DFT results

Formula; Space group; Method; Remark; Highest phonon wavenumber at q = 0 (without LO–TO splitting) [cm⁻¹]
CsLiI2; P-3m1; PBE; without LO-TO splitting; 204